Computed values

Q: What does SevenNet-l3i5 (machine-learned potential) give for Ni4Ta3 (No. 139) (-1.6% biaxial strain in the (110) plane)?
A: The volume per atom is 13.6 Å3/atom.

Task: estimate the DFT-PBEsol result for GaPt6Cr (No. 123).
Answer: total magnetic moment per atom 0.31 μB/atom

Q: What does DFT-PBEsol give for cubic Laves phase Ir2Sc?
A: The calculated density is 14.52 g/cm3, the mean nearest-neighbour (NN) spacing is 2.738 Å, the a-axis length is 7.324 Å and the average nearest-neighbor distance at the 16-coordinate Sc site is 3.070 Å.
In experiments on it, a = 7.346 Å (C15 Cu2Mg type).

Task: estimate the PBEsol+DMFT result for Ga3Co4Mn (No. 47) (+0.8% biaxial strain in the (100) plane).
Answer: largest persistent d-electron local moment in the paramagnet 3.387 μ_B and maximum instantaneous local moment of a d shell 3.580 μ_B

Task: estimate the PET-OMat-S+D3(BJ) (machine-learned potential) result for C3H3BrN2S3 (No. 11).
Answer: volume per atom 16.1 Å3/atom

Q: What does DFT-PBEsol give for RuW5Ta6 (No. 71)?
A: The elastic-constant Debye temperature TD is 326.3 K.

Task: estimate the rVV10 result for C4H8N10O8 (No. 2) (remark: doubtful).
Answer: electron effective mass m* 4.45 m_0

Q: What does r2SCAN+D3(BJ)-ATM give for C4H8N2O2Se (No. 2) (remark: doubtful)?
A: The harmonic average of the effective mass of holes over crystal directions is 3.765 m_0.

Task: estimate the DFT (LDA) result for CuCoP2O7 (C2) (remark: doubtful: it includes the strain energy of another functional's geometry).
Answer: ΔEf -1.84 eV atom⁻¹

Task: estimate the DFT-PBEsol result for SnPb5S5Se (No. 6).
Answer: a-axis length 7.233 Å, unit cell dimension b 4.173 Å, unit-cell parameter c 10.22 Å, calculated density 7.500 g/cm3, mean nearest-neighbour (NN) spacing 2.906 Å and conventional unit cell angle β 90.03 °

Task: estimate the DFT-HSE06 result for Mn3MgSeTe3 (No. 38) (on the lattice of MgZn3SeTe3).
Answer: calculated Eg 1.64 eV

Q: What does r2SCAN+rVV10 give for Zr4Se2TeS5 (No. 8)?
A: The ΔEf is -1.69 eV atom⁻¹.